First-principles data

ScTi2N2 in C2/m, No. 12 by r2SCAN => formation enthalpy -1.66 eV per atom
MnMo7Br16Cl8 in Cm, No. 8 by r2SCAN+U+rVV10 => formation enthalpy -0.99 eV per atom